PBEsol run on Ti2Fe4SnC [P4/mmm, #123], at 4 GPa finished: volume = 11.3 Å³/atom
PET-OMAD-S (machine-learned potential) run on Hg4Te3Se [P-43m] finished: volume = 33.2 Å³/atom
SevenNet-0 (machine-learned potential) run on Hf2TiN3 [I4/mmm, #139] finished: volume = 11.1 Å³/atom
PBEsol run on MnNiO2 [C2/m, #12] finished: volume = 9.4 Å³/atom
PBEsol run on PdNiGe [P3m1, #156] (remark: doubtful: it relaxed to a cell whose proportions differ from the given one's by over 8%) finished: volume = 13.3 Å³/atom
r2SCAN+rVV10 run on CoTiF6 [Fm-3m, #225] (remark: not the ground state) finished: volume = 14.3 Å³/atom
r2SCAN run on GePb3C3Sn [Pmm2], -1.5% uniaxial strain along [100] finished: volume = 20.6 Å³/atom
PET-MAD-S 1.6 (machine-learned potential) run on AlIn2GaAs2Sb2 [Pmm2, #25] finished: volume = 28.6 Å³/atom